Computed values

compound  symmetry  functional  result
Ra4Cu2Sc2O9  #69  r2SCAN  mean local plus induced spin moment per Cu atom 0.20 μB
Ti2Mn3Ge  #166  r2SCAN  mean local plus induced spin moment per Mn atom 2.34 μB
L12 Pd3Au  Pm-3m  r2SCAN  mean local plus induced spin moment per Pd atom 0.18 μB
Sr2La6Cu7FeO20  Pm  r2SCAN  mean local plus induced spin moment per Fe atom 4.59 μB
Ti2V3Cr  #166  r2SCAN  mean local plus induced spin moment per V atom 0.59 μB; mean local plus induced spin moment per Cr atom 1.33 μB
Sr2ZnRuO5  #36  r2SCAN  mean local plus induced spin moment per Ru atom 2 μB
Zr2MnZn  #123  r2SCAN  mean local plus induced spin moment per Mn atom 1.84 μB
CaMn2O4  Pbcm  r2SCAN  mean local plus induced spin moment per Mn atom 3.93 μB
HfZrMnFe  F-43m  r2SCAN  mean local plus induced spin moment per Mn atom 2.76 μB; mean local plus induced spin moment per Fe atom 2.09 μB
Sc2CoSi  #38  r2SCAN  mean local plus induced spin moment per Co atom 0.65 μB
La3FeGa5  #189  r2SCAN  mean local plus induced spin moment per Fe atom 2.25 μB
Mo2CrB2  #71  r2SCAN  mean local plus induced spin moment per Cr atom 0.26 μB
V4Fe  #12  r2SCAN  mean local plus induced spin moment per Fe atom 1.56 μB
Sc3Zr3FeSb2  #189  r2SCAN  mean local plus induced spin moment per Fe atom 1.29 μB
Ti4CrMn5  #123  r2SCAN  mean local plus induced spin moment per Cr atom 2.88 μB
VIr4Ga3  I4/mmm  r2SCAN  mean local plus induced spin moment per V atom 0.19 μB